tetragonal ordered Sn0.4Ge0.6 (I41, No. 80), neutral germanium self-interstitial, Sn-rich limit, 30-atom supercell | GGA-PBEsol | formation enthalpy: 2.3 eV
orthorhombic Mn2FePd3Ni6 (Amm2, No. 38), neutral manganese antisite on the palladium site (next to 2 Fe, 2 Mn, 6 Ni and 2 Pd), 24 atoms/cell | r2SCAN meta-GGA | mean outward displacement of first-shell atoms from the defect site: -0.006 Å | maximum host-atom displacement Δr_max: 0.069 Å
hexagonal HfTe (P-6m2, No. 187), (11-20) slab, 5.5 Å thick film | GGA-PBEsol | work function: 3.8 eV
trigonal InGa2N2As (P3m1, No. 156), neutral vacant gallium site (next to 4 N), 48 atoms/cell | rMS-RPBEl (remark: doubtful) | cell spin magnetic moment: 0.999 Bohr magnetons